With DFT (PBEsol), we obtain for Ac2YTl3Te6 (C2/m) (+2% biaxial strain in the (010) plane) a lowest optical phonon at the zone centre (negative if imaginary) of 23.86 cm⁻¹.
With EAM (force field), we obtain for Au3CuAg2 (C2/m) (+3% uniaxial strain along [010]) a lowest optical phonon at the zone centre (negative if imaginary) of 70.28 cm⁻¹.
With r2SCAN meta-GGA, we obtain for Cu2GaAlSe4 (I-4) (under +1.8% shear between [110] and [001]) a lowest optical phonon at the zone centre (negative if imaginary) of 65.07 cm⁻¹.
With DFT (PBEsol), we obtain for SrAgSn3 (I4mm) a lowest optical phonon at the zone centre (negative if imaginary) of 42.87 cm⁻¹.
With r2SCAN meta-GGA, we obtain for In3GaP4 (P-43m) a lowest optical phonon at the zone centre (negative if imaginary) of 70.56 cm⁻¹, a mean lattice thermal conductivity at 300 K of 52.26 W/(m K) and a mean lattice thermal conductivity at 300 K with a single isotope of each element of 53.25 W/(m K).
Calculations on Rb2NaKH4 (Cmmm) with DFT (PBEsol) yield a lowest optical phonon at the zone centre (negative if imaginary) of -80.01 cm⁻¹, a mean electronic relative permittivity of 3.037 and a long-wavelength refractive index (mean over directions) of 1.743.
Calculations on rock-salt scandium monosulfide (Fm-3m) (+1.2% [110] uniaxial strain) with DFT (PBEsol) yield a lowest optical phonon at the zone centre (negative if imaginary) of 319.9 cm⁻¹.
With PET-OMAD-S (machine-learned potential), we obtain for Cd5ZnSSe5 (R3) (-1% equibiaxial strain in (0001)) a lowest optical phonon at the zone centre (negative if imaginary) of 34.90 cm⁻¹.
With PET-OMat-S (machine-learned potential), we obtain for ZrRhPdCu (Pmmm) (on the lattice of ZrRhPdAu) a lowest optical phonon at the zone centre (negative if imaginary) of 111.6 cm⁻¹.
With PET-OMat-S (machine-learned potential), we obtain for LaCuPdIn (R3m) a lowest optical phonon at the zone centre (negative if imaginary) of 49.16 cm⁻¹.
With r2SCAN meta-GGA, we obtain for Mo3WN2 (Pmm2) (+1% [001] uniaxial strain) a lowest optical phonon at the zone centre (negative if imaginary) of 127.9 cm⁻¹.
Calculations on Li2HfZn3 (P4/mmm) with HSE06 hybrid DFT yield a lowest optical phonon at the zone centre (negative if imaginary) of 83.96 cm⁻¹.